1. Pd2AuBi4 in R-3m: HSE06 calculated band gap 0.00 eV
2. SrRh$_{2}$SiAs in I4mm, (100) facet, 8.2 Å slab: r2SCAN calculated band gap 0.00 eV
3. Ag$_{8}$Zn$_{2}$Ga, (001) surface slab, thickness t ≈ 12 Å (ordered-cell indices), Mg substitution at the outermost Ag sites: LDA calculated band gap 0.00 eV
4. Ba$_{2}$SrCl$_{6}$ in Immm, (100) facet, 10.1 Å slab: HSE06 calculated band gap 5.94 eV
5. Sc$_{3}$IrGa$_{5}$ in P$\bar{6}$2m, (10$\bar{1}$0) facet, 17.1 Å slab: HISS calculated band gap 0.00 eV
6. CdGePAs in I2$_{1}$2$_{1}$2$_{1}$: PBEsol calculated band gap 0.25 eV
7. SrCaSi4 in P-3m1, (11-20) surface, 7.8 Å film: HSE06 calculated band gap 0.00 eV
8. BaTeSe$_{2}$ in C2/c, (001) facet, 14.4 Å slab: HSE12 calculated band gap 1.50 eV
9. Hf$_{2}$Fe$_{2}$IrRhIn$_{2}$ in P$\bar{4}$m2: HSE12 (remark: doubtful) calculated band gap 0.86 eV
10. VWAs$_{8}$ in C2: PBEsol+DMFT calculated band gap 0.00 eV
11. YB4 in P4/mbm, (101) surface, 5.2 Å film: HSE12s calculated band gap 0.00 eV; vs lab value: bulk YB4 (tetragonal, P4/mbm): band gap 0 eV (a metal, no gap)
12. ZnGeN$_{2}$ in I$\bar{4}$2d: HSE06 calculated band gap 3.07 eV; vs lab value: ZnGeN2 (Pna21): band gap 3.3 eV (approximate value)
13. TiRh3 in P63/mmc, (10-10) surface, 9.4 Å film: r2SCAN calculated band gap 0.00 eV; vs lab value: bulk TiRh3 (Pm-3m): band gap 0 eV (a metal, no gap)
14. MgSc3Fe2 in P4/mmm: HSE06 calculated band gap 0.00 eV
15. SrIn2SnO6 in R-3, (11-20) surface, 8.3 Å film: HISS+SOC calculated band gap 4.05 eV
16. CrRu3 in Pmmn, (100) surface, 8.4 Å film: r2SCAN calculated band gap 0.00 eV